Relaxed structures from a DFT study of Rh on Ga's site in InGaAs2 (P-4m2)

They can include metastable forms and reference structures, such as a clean host or a free molecule. Learned potentials proposed many of the starting structures, and made any amorphous part.

A periodic cell (As108Ga53In54Rh, net moment 2 μB), relaxed in HSE06:
216
Lattice="12.459 -12.459 0 12.459 12.459 0 0 0 17.7673" pbc="T T T"
In 12.459 -12.439 0.049
In 8.302 -8.3 -0.001
In 4.153 0.02 0.049
In 8.31 4.159 -0.001
In 12.468 -8.327 0.061
In 4.144 4.132 0.061
As 8.302 -6.225 1.593
As 12.456 -6.214 1.601
As 16.615 -6.213 1.601
As 4.16 -2.093 1.592
As 8.31 -2.076 1.592
As 12.459 -2.073 1.593
As 16.612 -2.073 1.593
As 20.761 -2.076 1.592
As 8.339 2.079 1.586
As 12.466 2.078 1.591
As 16.605 2.078 1.591
As 20.732 2.079 1.586
As 8.309 6.234 1.593
As 12.459 6.228 1.592
As 16.612 6.228 1.592
As 12.452 10.366 1.592
As 12.453 -10.393 1.711
As 4.159 2.066 1.711
Rh 2.076 2.069 2.942
Ga 14.536 10.333 2.943
Ga 10.377 -6.228 2.962
Ga 14.536 -6.188 2.962
Ga 6.234 -2.085 2.96
Ga 10.384 -2.079 2.962
Ga 14.535 -2.064 2.96
Ga 18.687 -2.079 2.961
Ga 6.287 2.074 2.973
Ga 10.4 2.073 2.966
Ga 14.536 2.075 2.963
Ga 18.671 2.073 2.966
Ga 22.783 2.074 2.973
Ga 6.235 6.231 2.962
Ga 10.384 6.225 2.961
Ga 14.535 6.215 2.957
Ga 18.687 6.225 2.961
Ga 10.377 10.374 2.96
As 14.536 -8.321 4.217
As 2.077 0.01 4.199
As 10.366 -8.303 4.329
As 6.232 -4.159 4.33
As 10.381 -4.152 4.331
As 18.69 -4.152 4.331
As 14.536 -4.126 4.337
As 6.249 -0.007 4.326
As 10.386 -0.003 4.331
As 14.536 0.005 4.332
As 18.685 -0.003 4.331
As 22.822 -0.007 4.326
As 14.536 4.148 4.331
As 6.245 4.156 4.329
As 10.385 4.152 4.331
As 18.686 4.152 4.331
As 10.38 8.3 4.33
As 14.535 8.281 4.333
In 8.3 -8.298 5.931
In 12.482 -8.304 5.869
In 16.589 -8.304 5.869
In 4.155 -4.152 5.922
In 8.306 -4.152 5.925
In 12.457 -4.148 5.926
In 16.614 -4.148 5.926
In 0.02 0.018 5.862
In 4.133 0.017 5.862
In 8.314 -0.003 5.932
In 12.46 0.001 5.927
In 16.611 0.001 5.927
In 20.757 -0.003 5.932
In 8.312 4.161 5.931
In 12.46 4.157 5.926
In 16.612 4.157 5.926
In 8.306 8.308 5.925
In 12.457 8.307 5.922
As 12.469 -10.377 7.479
As 8.305 -6.224 7.524
As 12.465 -6.24 7.498
As 16.606 -6.239 7.499
As 4.143 -2.056 7.489
As 8.308 -2.078 7.524
As 12.458 -2.074 7.523
As 16.613 -2.074 7.523
As 20.763 -2.078 7.524
As 4.143 2.082 7.479
As 8.306 2.079 7.517
As 12.458 2.08 7.52
As 16.613 2.08 7.52
As 20.765 2.079 7.517
As 8.307 6.235 7.524
As 12.458 6.234 7.521
As 16.613 6.234 7.521
As 12.469 10.403 7.489
Ga 10.395 -10.384 8.864
Ga 6.229 -6.227 8.89
Ga 10.391 -6.238 8.877
Ga 14.535 -6.237 8.873
Ga 2.077 -2.069 8.87
Ga 6.221 -2.066 8.873
Ga 10.384 -2.082 8.892
Ga 14.536 -2.082 8.888
Ga 18.687 -2.082 8.892
Ga 2.076 2.074 8.86
Ga 6.216 2.075 8.864
Ga 10.381 2.075 8.887
Ga 14.536 2.075 8.885
Ga 18.69 2.075 8.887
Ga 6.221 6.221 8.877
Ga 10.383 6.232 8.89
Ga 14.536 6.232 8.886
Ga 10.391 10.393 8.873
As 10.392 -8.313 10.244
As 14.536 -8.314 10.242
As 14.536 -4.163 10.249
As 6.223 -4.144 10.25
As 2.077 0.006 10.242
As 6.22 0.006 10.244
As 22.851 0.006 10.244
As 6.22 4.146 10.245
As 10.389 8.315 10.25
As 14.535 8.316 10.245
As 10.386 -4.163 10.253
As 18.685 -4.163 10.253
As 10.379 -0.001 10.255
As 14.536 -0.002 10.252
As 18.692 -0.001 10.255
As 10.38 4.153 10.255
As 14.536 4.154 10.252
As 18.691 4.153 10.255
In 8.316 -8.308 11.841
In 12.465 -8.311 11.845
In 8.305 -4.152 11.844
In 12.462 -4.16 11.85
In 16.609 -4.16 11.85
In 4.148 -4.141 11.848
In 0.006 0.008 11.845
In 4.147 0.008 11.845
In 8.297 0.005 11.842
In 12.458 0.001 11.845
In 16.612 0.001 11.845
In 20.774 0.005 11.842
In 4.146 4.148 11.845
In 8.296 4.151 11.841
In 12.458 4.156 11.845
In 16.612 4.156 11.845
In 8.307 8.307 11.844
In 12.464 8.318 11.848
As 12.465 -10.381 13.449
As 8.316 -6.234 13.44
As 12.467 -6.238 13.447
As 16.604 -6.238 13.447
As 4.146 -2.065 13.446
As 8.299 -2.072 13.438
As 12.459 -2.078 13.437
As 16.612 -2.078 13.437
As 20.772 -2.072 13.438
As 4.146 2.078 13.449
As 8.297 2.078 13.442
As 12.458 2.079 13.438
As 16.613 2.079 13.438
As 20.774 2.078 13.442
As 8.296 6.225 13.44
As 12.459 6.235 13.434
As 16.612 6.235 13.434
As 12.465 10.394 13.446
Ga 10.389 -10.385 14.817
Ga 6.233 -6.233 14.798
Ga 10.394 -6.24 14.816
Ga 14.535 -6.246 14.828
Ga 2.076 -2.065 14.826
Ga 6.223 -2.072 14.811
Ga 10.38 -2.079 14.799
Ga 14.536 -2.082 14.804
Ga 18.691 -2.079 14.799
Ga 2.077 2.072 14.83
Ga 6.223 2.073 14.817
Ga 10.379 2.074 14.802
Ga 14.535 2.074 14.805
Ga 18.692 2.074 14.802
Ga 6.218 6.219 14.816
Ga 10.379 6.226 14.798
Ga 14.535 6.229 14.802
Ga 10.389 10.387 14.811
As 10.398 -8.317 16.199
As 14.536 -8.321 16.214
As 6.233 -4.157 16.166
As 10.381 -4.154 16.169
As 14.536 -4.156 16.176
As 18.69 -4.154 16.169
As 2.076 0.007 16.213
As 6.219 0.003 16.191
As 10.382 -0.003 16.168
As 14.536 -0.003 16.171
As 18.689 -0.003 16.168
As 22.852 0.003 16.19
As 6.214 4.141 16.199
As 10.382 4.152 16.168
As 14.536 4.153 16.17
As 18.688 4.152 16.168
As 10.379 8.302 16.166
As 14.535 8.304 16.172
In 4.158 -4.159 17.758
In 8.305 -4.151 17.764
In 12.455 -4.148 17.762
In 16.616 -4.148 17.762
In 8.309 -0.001 17.765
In 12.458 0.001 17.764
In 16.613 0.001 17.764
In 20.762 -0.001 17.765
In 12.458 4.154 17.764
In 16.613 4.154 17.764
In 8.306 8.308 17.764
In 12.454 8.299 17.757

A periodic cell (As108Ga53In54Rh, charge +1, net moment 1 μB), relaxed in HSE06:
216
Lattice="12.459 -12.459 0 12.459 12.459 0 0 0 17.7673" pbc="T T T"
In 8.31 -8.302 0.003
In 12.49 -8.3 0.034
In 16.58 -8.3 0.035
In 0.024 -0.004 0.026
In 4.128 -0.005 0.026
In 8.301 0 0.002
In 20.77 0 0.002
In 8.301 4.157 0.003
As 8.305 -6.224 1.592
As 12.456 -6.208 1.595
As 16.614 -6.208 1.595
As 4.158 -2.099 1.587
As 8.307 -2.077 1.592
As 12.457 -2.071 1.593
As 16.613 -2.071 1.593
As 20.764 -2.077 1.592
As 8.273 2.079 1.595
As 12.448 2.078 1.595
As 16.623 2.078 1.595
As 20.797 2.079 1.595
As 8.307 6.234 1.592
As 12.457 6.226 1.591
As 16.613 6.226 1.591
As 12.454 10.36 1.587
As 12.568 -10.39 1.685
As 4.043 2.069 1.685
Ga 14.535 -6.158 2.945
Ga 14.535 10.301 2.928
Ga 10.398 -10.385 3.004
Ga 10.377 -6.22 2.958
Ga 18.693 -6.22 2.958
Ga 6.233 -2.093 2.955
Ga 10.382 -2.079 2.959
Ga 14.535 -2.059 2.955
Ga 18.689 -2.079 2.959
Rh 2.076 2.069 3.045
Ga 6.213 2.074 3.004
Ga 10.366 2.073 2.969
Ga 14.535 2.074 2.963
Ga 18.704 2.073 2.969
Ga 10.382 6.226 2.957
Ga 14.535 6.208 2.952
Ga 18.688 6.226 2.957
Ga 10.379 10.366 2.955
As 14.535 -8.297 4.218
As 2.076 -0.017 4.203
As 10.384 -8.295 4.33
As 6.231 -4.16 4.329
As 10.381 -4.15 4.33
As 18.689 -4.15 4.33
As 14.535 -4.117 4.339
As 6.23 -0.015 4.328
As 10.377 -0.003 4.327
As 14.535 0.006 4.33
As 18.694 -0.003 4.327
As 22.841 -0.015 4.328
As 14.535 4.145 4.329
As 6.227 4.164 4.33
As 10.377 4.152 4.327
As 18.694 4.152 4.327
As 10.38 8.299 4.329
As 14.535 8.27 4.337
In 8.303 -8.301 5.931
In 12.472 -8.301 5.901
In 16.599 -8.301 5.901
In 8.306 -4.151 5.923
In 12.455 -4.141 5.925
In 16.615 -4.141 5.924
In 0.011 0.012 5.896
In 4.142 0.011 5.896
In 8.31 0 5.932
In 12.457 0.005 5.923
In 16.614 0.005 5.923
In 20.761 0 5.932
In 8.309 4.158 5.931
In 12.457 4.153 5.922
In 16.614 4.153 5.922
In 8.306 8.308 5.923
In 12.454 8.299 5.921
In 16.616 8.299 5.921
As 12.472 -10.378 7.493
As 8.308 -6.225 7.519
As 12.47 -6.226 7.505
As 16.601 -6.226 7.505
As 4.139 -2.071 7.498
As 8.305 -2.077 7.519
As 12.456 -2.069 7.521
As 16.614 -2.069 7.521
As 20.766 -2.077 7.519
As 4.139 2.081 7.493
As 8.303 2.079 7.516
As 12.456 2.08 7.518
As 16.614 2.08 7.518
As 20.767 2.079 7.516
As 8.304 6.234 7.519
As 12.456 6.228 7.519
As 16.614 6.228 7.519
As 12.473 10.388 7.498
Ga 10.388 -10.383 8.873
Ga 6.231 -6.231 8.887
Ga 10.387 -6.236 8.879
Ga 14.535 -6.23 8.884
Ga 2.076 -2.078 8.883
Ga 6.226 -2.068 8.875
Ga 10.382 -2.077 8.889
Ga 14.535 -2.076 8.885
Ga 18.689 -2.077 8.889
Ga 22.845 -2.068 8.875
Ga 2.076 2.074 8.878
Ga 6.223 2.076 8.873
Ga 10.381 2.075 8.887
Ga 14.535 2.075 8.884
Ga 18.689 2.075 8.887
Ga 6.224 6.223 8.879
Ga 10.38 6.228 8.887
Ga 14.535 6.226 8.884
As 10.39 -8.311 10.244
As 14.535 -8.309 10.246
As 6.225 -4.149 10.248
As 2.076 0 10.246
As 6.221 0.004 10.245
As 22.849 0.004 10.245
As 6.222 4.148 10.244
As 10.387 8.31 10.247
As 14.535 8.305 10.25
As 10.383 -4.158 10.25
As 14.535 -4.154 10.251
As 18.688 -4.158 10.25
As 10.378 0 10.254
As 14.535 0.001 10.252
As 18.693 0 10.254
As 10.378 4.151 10.254
As 14.535 4.151 10.252
As 18.693 4.151 10.254
In 8.315 -8.308 11.842
In 12.462 -8.306 11.843
In 16.608 -8.306 11.843
In 4.152 -4.152 11.846
In 8.305 -4.151 11.847
In 12.458 -4.149 11.846
In 16.612 -4.149 11.846
In 0.003 0.003 11.844
In 4.149 0.003 11.844
In 8.298 0.005 11.844
In 12.458 0.004 11.844
In 16.613 0.004 11.845
In 20.773 0.005 11.844
In 8.297 4.151 11.842
In 12.458 4.152 11.844
In 16.613 4.152 11.844
In 8.306 8.308 11.847
In 12.459 8.307 11.846
As 12.462 -10.38 13.44
As 8.318 -6.236 13.443
As 12.463 -6.23 13.438
As 16.608 -6.23 13.438
As 4.15 -2.073 13.438
As 8.295 -2.07 13.442
As 12.456 -2.072 13.439
As 16.614 -2.072 13.439
As 20.776 -2.07 13.442
As 4.149 2.078 13.44
As 8.294 2.078 13.445
As 12.456 2.079 13.441
As 16.615 2.079 13.441
As 20.776 2.078 13.445
As 8.293 6.223 13.443
As 12.456 6.228 13.438
As 16.615 6.228 13.438
As 12.462 10.386 13.438
Ga 10.394 -10.386 14.814
Ga 6.236 -6.237 14.801
Ga 10.399 -6.235 14.815
Ga 14.535 -6.226 14.805
Ga 18.672 -6.235 14.816
Ga 6.218 -2.075 14.813
Ga 10.377 -2.075 14.801
Ga 14.535 -2.074 14.803
Ga 18.694 -2.075 14.801
Ga 2.076 2.071 14.807
Ga 6.217 2.073 14.814
Ga 10.376 2.074 14.804
Ga 14.535 2.074 14.806
Ga 18.694 2.074 14.804
Ga 10.375 6.222 14.801
Ga 14.535 6.221 14.801
Ga 10.394 10.384 14.813
Ga 14.535 10.374 14.804
As 10.402 -8.32 16.2
As 14.535 -8.31 16.177
As 6.234 -4.159 16.165
As 10.379 -4.152 16.168
As 14.535 -4.151 16.17
As 18.692 -4.152 16.168
As 2.076 -0.003 16.176
As 6.213 0.007 16.194
As 10.376 0 16.174
As 14.535 0 16.175
As 18.695 0 16.174
As 22.858 0.007 16.194
As 6.21 4.139 16.2
As 10.376 4.149 16.174
As 14.535 4.149 16.174
As 18.695 4.149 16.174
As 10.378 8.3 16.166
As 14.535 8.298 16.167
In 12.455 8.289 17.75
In 16.616 8.289 17.75
In 8.305 -4.151 17.763
In 12.456 -4.137 17.755
In 16.615 -4.137 17.755
In 12.455 0.004 17.765
In 16.615 0.004 17.765
In 12.455 4.15 17.764
In 16.615 4.15 17.764
In 8.307 8.308 17.763
